Simulation summary

According to PBE0-D3(BJ) on r²SCAN+rVV10 geometries, the reaction Si-N + HCl → Si-Cl + H-N of one molecule with one Si-N bond in a-Si$_{2}$N$_{2}$O (attack on Si bonded to 1 O and 3 N, at one 1.72 Å bond chosen for a low-energy TS, the leaving N linking 3 Si with angles of 87° and 122° to that bond) (remark: a learned potential made the glass) has a theoretical E$_{g}$(Γ) before the molecule arrives of 4.96 eV and a theoretical E$_{g}$(Γ) of the cell in the reactant complex of 4.94 eV. At the PBE0-D3(BJ) on r²SCAN+rVV10 geometries level, the reaction Si-O + HCl → Si-Cl + H-O of one molecule with one Si-O bond in a-Zn$_{2}$SiO$_{4}$ (at one 1.65 Å bond between the attacked Si (bonded to 4 O) and the leaving O (bonded to 1 Si and 3 Zn, at 89°, 121° and 123° to the bond), selected for its low transition state) (remark: a learned potential made the glass; the molecule splits at another bond first; the attacked bond doesn't fully break) shows a theoretical product-state energy gap of the cell at the Gamma point of 4.89 eV. According to PBE0-D3(BJ) on r²SCAN+rVV10 geometries, the reaction Ge-Se + HF → Ge-F + H-Se of one molecule with one Ge-Se bond in a-GeSe$_{2}$ (representative scissile bond of 2.38 Å, attacked Ge center 4-fold coordinated by Se, departing Se 2-fold by Ge with a bond angle of 80°) (remark: a learned potential made the glass) has a theoretical E$_{g}$(Γ) before the molecule arrives of 2.39 eV, a theoretical E$_{g}$(Γ) of the cell in the reactant complex of 2.38 eV, a theoretical E$_{LUMO}$ − E$_{HOMO}$ at Γ for the TS cell of 2.34 eV and a theoretical product-state energy gap of the cell at the Gamma point of 2.41 eV. According to PBE0-D3(BJ) on r²SCAN+rVV10 geometries, the reaction Si-OH + HBr → Si-Br + H2O of one molecule with one Si-OH bond in Si$_{36}$O$_{75}$H$_{6}$ model of amorphous SiO$_{2}$ with a 1:6 OH-to-Si ratio (at a representative 1.61 Å Si–O bond, with the attacked Si coordinated by 4 O, and the leaving O by 1 H and 1 Si at 120° to that bond) (remark: the glass is a bond-switching model) has a theoretical E$_{g}$(Γ) before the molecule arrives of 8.18 eV, a theoretical E$_{g}$(Γ) of the cell in the reactant complex of 6.73 eV and a theoretical product-state energy gap of the cell at the Gamma point of 7.40 eV. At the PBE0-D3(BJ) on r²SCAN+rVV10 geometries level, the reaction Al-O + H2 → Al-H + H-O of one molecule with one Al-O bond in a-HfAl$_{2}$O$_{5}$ (at a typical 1.82 Å bond making Al–O–Al angles of 98° and 132°, target Al bonded to 5 O, leaving O to 3 Al) (remark: a learned potential made the glass) shows a theoretical E$_{g}$(Γ) before the molecule arrives of 6.57 eV and a theoretical E$_{g}$(Γ) of the cell in the reactant complex of 6.59 eV. According to PBE0-D3(BJ) on r²SCAN+rVV10 geometries, the reaction Zr-O + HBr → Zr-Br + H-O of one molecule with one Zr-O bond in a-ZrO$_{2}$ (attack on Zr bonded to 7 O, cleaving one 2.01 Å bond to O that bridges 2 Zr at 146°, site chosen for low product energy) (remark: a learned potential made the glass; the molecule falls apart with no barrier; the attacked bond doesn't fully break) has a theoretical product-state energy gap of the cell at the Gamma point of 5.76 eV. According to r²SCAN+rVV10, the reaction Zn-O + HBr → Zn-Br + H-O of one molecule with one Zn-O bond in a-InGaZnO$_{4}$ (one scissile bond of 1.92 Å picked for a low-energy TS, attacked Zn centre bearing 4 O, departing O bearing 2 Ga and 1 Zn at 122° and 123° to the scissile bond) (remark: a learned potential made the glass; the molecule falls apart with no barrier; the attacked bond doesn't fully break) has a theoretical product-state energy gap of the cell at the Gamma point of 1.44 eV. According to PBE0-D3(BJ) on r²SCAN+rVV10 geometries, the reaction Si-O + HBr → Si-Br + H-O of one molecule with one Si-O bond in a-Hf$_{2}$Si$_{2}$O$_{5}$N$_{2}$ (a single typical 1.67 Å bond between the attacked Si (bound to 2 O, 2 N) and the leaving O (bound to 2 Si, bond angle 129°)) (remark: a learned potential made the glass; the highest of 2 saddles) has a theoretical E$_{LUMO}$ − E$_{HOMO}$ at Γ for the TS cell of 4.78 eV. According to r²SCAN+rVV10, the reaction Ge-S + H2S → Ge-SH + H-S of one molecule with one Ge-S bond in a-GeS$_{2}$ (representative scissile bond of 2.22 Å, attacked Ge center 4-fold coordinated by S, departing S 2-fold by Ge with a bond angle of 106°) (remark: a learned potential made the glass) has a theoretical E$_{g}$(Γ) before the molecule arrives of 1.73 eV, a theoretical E$_{g}$(Γ) of the cell in the reactant complex of 1.77 eV, a theoretical E$_{LUMO}$ − E$_{HOMO}$ at Γ for the TS cell of 1.65 eV and a theoretical product-state energy gap of the cell at the Gamma point of 1.76 eV. At the r²SCAN+rVV10 level, the reaction Si-H + HBr → Si-Br + H2 of one molecule with one Si-H bond in hydrogenated amorphous silicon, with 10% H (modelled as H12Si108) (at one 1.5 Å bond picked as typical, with the attacked Si bonded to 2 H and 2 Si, and the leaving H to 1 Si) (remark: a learned potential made the glass) shows a theoretical E$_{g}$(Γ) before the molecule arrives of 1.17 eV. At the PBE0-D3(BJ) on r²SCAN+rVV10 geometries level, the reaction Ge-Se + H2 → Ge-H + H-Se of one molecule with one Ge-Se bond in a-GeSe (single representative bond, d(Ge–Se) = 2.38 Å, ∠Ge–Se–Ge = 105°, attacked Ge bonded to 2 Se + 2 Ge, leaving Se to 2 Ge) (remark: a learned potential made the glass) shows a theoretical E$_{g}$(Γ) before the molecule arrives of 1.97 eV, a theoretical E$_{g}$(Γ) of the cell in the reactant complex of 1.98 eV, a theoretical E$_{LUMO}$ − E$_{HOMO}$ at Γ for the TS cell of 1.72 eV and a theoretical product-state energy gap of the cell at the Gamma point of 1.96 eV. At the PBE0-D3(BJ) on r²SCAN+rVV10 geometries level, the reaction Ga-O + H2S → Ga-SH + H-O of one molecule with one Ga-O bond in a-Ga$_{2}$O$_{3}$ (representative scissile bond of 1.85 Å, attacked Ga center 5-fold coordinated by O, departing O 2-fold by Ga with a bond angle of 126°) (remark: a learned potential made the glass) shows a theoretical E$_{g}$(Γ) before the molecule arrives of 4.52 eV and a theoretical E$_{g}$(Γ) of the cell in the reactant complex of 4.31 eV. At the PBE0-D3(BJ) on r²SCAN+rVV10 geometries level, the reaction La-O + HBr → La-Br + H-O of one molecule with one La-O bond in a-LaAlO$_{3}$ (at a representative 2.67 Å La–O bond, with the attacked La coordinated by 7 O, and the leaving O by 1 Al and 3 La at 100°, 102° and 103° to that bond) (remark: a learned potential made the glass; the molecule falls apart with no barrier) shows a theoretical product-state energy gap of the cell at the Gamma point of 5.75 eV. According to r²SCAN+rVV10, the reaction Ta-O + HBr → Ta-Br + H-O of one molecule with one Ta-O bond in amorphous Ta2O5 (at one 1.9 Å bond picked for a low transition state and for a low product, with the attacked Ta bonded to 5 O, and the leaving O to 2 Ta at an angle of 147° to the bond) (remark: a learned potential made the glass; the attacked bond doesn't fully break) has a theoretical E$_{LUMO}$ − E$_{HOMO}$ at Γ for the TS cell of 3.27 eV and a theoretical product-state energy gap of the cell at the Gamma point of 3.19 eV. At the PBE0-D3(BJ) on r²SCAN+rVV10 geometries level, the reaction La-O + NH3 → La-NH2 + H-O of one molecule with one La-O bond in amorphous La2O3 (at one 2.36 Å bond picked as typical, with the attacked La bonded to 6 O, and the leaving O to 4 La at angles of 100°, 120° and 133° to the bond) (remark: a learned potential made the glass; the attacked bond doesn't fully break; a higher saddle may lie on the way) shows a theoretical E$_{LUMO}$ − E$_{HOMO}$ at Γ for the TS cell of 5.48 eV. According to PBE0-D3(BJ) on r²SCAN+rVV10 geometries, the reaction Si-O + HBr → Si-Br + H-O of one molecule with one Si-O bond in ordinary-density a-SiO$_{2}$ constructed with a bond-switching algorithm (one scissile bond of 1.62 Å selected for a low-lying transition state, with 4 O around the target Si and 2 Si around the leaving O, whose other bond is at 122° to it) (remark: the glass is a bond-switching model; the attacked bond doesn't fully break) has a theoretical E$_{LUMO}$ − E$_{HOMO}$ at Γ for the TS cell of 6.39 eV and a theoretical product-state energy gap of the cell at the Gamma point of 6.54 eV. At the PBE0-D3(BJ) on r²SCAN+rVV10 geometries level, the reaction Nb-O + HF → Nb-F + H-O of one molecule with one Nb-O bond in a-Nb$_{2}$O$_{5}$ (representative scissile bond of 2 Å, attacked Nb center 6-fold coordinated by O, departing O 2-fold by Nb with a bond angle of 163°) (remark: a learned potential made the glass) shows a theoretical E$_{g}$(Γ) before the molecule arrives of 5.09 eV and a theoretical E$_{g}$(Γ) of the cell in the reactant complex of 5.10 eV. According to PBE0-D3(BJ) on r²SCAN+rVV10 geometries, the reaction Si-C + CH3OH → Si-OCH3 + H-C of one molecule with one Si-C bond in a-SiC:H with 42 at.% H (modeled as Si$_{40}$C$_{44}$H$_{60}$) (at a representative 1.89 Å Si–C bond, with the attacked Si coordinated by 4 C, and the leaving C by 2 H and 2 Si at 105°, 107° and 115° to that bond) (remark: the glass is a bond-switching model) has a theoretical E$_{g}$(Γ) before the molecule arrives of 4.32 eV, a theoretical E$_{g}$(Γ) of the cell in the reactant complex of 4.32 eV and a theoretical product-state energy gap of the cell at the Gamma point of 4.11 eV. According to r²SCAN+rVV10, the reaction Si-C + H2 → Si-H + H-C of one molecule with one Si-C bond in hydrogenated amorphous silicon carbonitride (SiCN:H) with 21% H (modelled as Si46N32C26H28) (at one 1.91 Å bond picked as typical, with the attacked Si bonded to 2 N and 2 C, and the leaving C to 1 H and 3 Si at angles of 97°, 112° and 127° to the bond) (remark: the glass is a bond-switching model; this glass's gap and easiest reactions may be those of defects) has a theoretical E$_{g}$(Γ) before the molecule arrives of 3.06 eV, a theoretical E$_{g}$(Γ) of the cell in the reactant complex of 3.06 eV, a theoretical E$_{LUMO}$ − E$_{HOMO}$ at Γ for the TS cell of 2.88 eV and a theoretical product-state energy gap of the cell at the Gamma point of 2.90 eV. At the PBE0-D3(BJ) on r²SCAN+rVV10 geometries level, the reaction Al-O + HBr → Al-Br + H-O of one molecule with one Al-O bond in a-Al$_{3}$O$_{3}$N (single representative site, d(Al–O) = 1.76 Å, attacked Al coordination: 2 O + 2 N, leaving O coordination: 3 Al, ∠Al–O–Al = 93° and 137° to the breaking bond) (remark: a learned potential made the glass) shows a theoretical E$_{g}$(Γ) before the molecule arrives of 5.47 eV and a theoretical E$_{g}$(Γ) of the cell in the reactant complex of 5.54 eV.